DFT results

crystal	symmetry	case	method	remark	substitutional energy [eV]
Ag4Al3	I4mm	Si substituting for Al (site 1 of 3), 1 in 15	hybrid DFT (HSE06)	-	0.69
tetragonal red lead	-	aluminum-on-lead substitution (Al_Pb) (3-fold site), 1/12 substitution	AM05	doubtful: it includes the strain energy of another functional's geometry	-2.89
Al6C3N2	No. 166	sulfur-on-carbon substitution (S_C) (6-fold site), 1/12 substitution	mBEEF	doubtful: it includes the strain energy of another functional's geometry	1.90
GaNi2La2	No. 15	cadmium-on-gallium substitution (Cd_Ga), 1/6 substitution	hybrid DFT (HSE06)	-	0.88
In2La6CO	No. 225	silicon-on-carbon substitution (Si_C), 1/4 substitution	mBEEF	doubtful: it includes the strain energy of another functional's geometry	1.24
beta1-trinickel silicide	-	cadmium-on-silicon substitution (Cd_Si), 1/8 substitution	PET-OMAD-S (machine-learned potential)	-	2.59
Zn5Cd3S5Se3	No. 8	phosphorus-on-selenium substitution (P_Se) (next to 2 Cd and 2 Zn), 1/6 substitution	DFT-PBEsol	-	1.79
chalcopyrite CuBSe2	I-42d	Ru substituting for Cu, 1 in 8	SevenNet-0+D3(BJ) (machine-learned potential)	-	1.27
MgCr5Se8	I-4m2	Cl substituting for Se (next to 4 Cr), 1 in 16	DFT (LDA)	doubtful: it includes the strain energy of another functional's geometry	-0.75
AlGa4P3Sb2	No. 8	indium-on-gallium substitution (In_Ga) (site 2 of 4), 1/12 substitution	DFT (r2SCAN)	-	0.37
pyrite-type tin dioxide	No. 205	nickel-on-tin substitution (Ni_Sn), 1/16 substitution	DFT (r2SCAN)	-	4.15
Zn2Hg2SeTe3	No. 115	antimony-on-zinc substitution (Sb_Zn), 1/8 substitution	DFT-PBEsol	doubtful	1.94